Computed values

U2CeO6 in #156 | r²SCAN+U | E_f: -3.73 eV atom⁻¹